Calculated properties

FeNi2 in P-3m1; WC; calculated band gap 0.00 eV
KRuO3 in Pm-3m; HSE06 hybrid DFT; calculated band gap 0.00 eV
CuAlOTe in P4/nmm; r²SCAN+D4; calculated band gap 0.00 eV
Al6Te2Se3S in P3m1, (0001) biaxial strain, ε = -1%; HSE06+D3; calculated band gap 1.46 eV
Pt2Au3 in R-3m, at 4 gigapascals; r2SCAN meta-GGA; calculated band gap 0.00 eV
C2H6Cl5SeTa in Cmc2_1; DFT-LDA; calculated band gap 2.16 eV
BaHTeI in P6_3mc; PBEsol+D3(BJ); calculated band gap 2.29 eV
Ti2PtCuAl2 in P-6m2, -0.8% strain applied along the [1-100] axis; OFR2; calculated band gap 0.00 eV
In5GaP6 in P3m1, (0001) biaxial strain, ε = +1%; r2SCAN meta-GGA; calculated band gap 0.75 eV
TaNbCo3Al3 in P4mm, (001) biaxial strain, ε = -1%; SCAN; calculated band gap 0.00 eV
titanite-type CaSi2O5 in C2/c; PBEsol+D3; calculated band gap 5.03 eV
Sn2HfF8 in C2/m, (001) biaxial strain, ε∥ = +1.5%, ε⊥ = 0; GW (G₀W₀@HSE06); calculated band gap 7.04 eV
C4H10N4O2 in P2_1/c, shear strain of +1.8% between the [010] and [001] directions; DFT-LDA; calculated band gap 4.35 eV
ZrW2SeS5 in Cm; r²SCAN+rVV10; calculated band gap 0.00 eV
ZrTiGe2Se2 in P4mm; HSE06 hybrid DFT; calculated band gap 0.00 eV
CeIrAl4Ga2 in P4/mmm, shear strain of +2.25% between the [110] and [001] directions; r2SCAN meta-GGA; calculated band gap 0.00 eV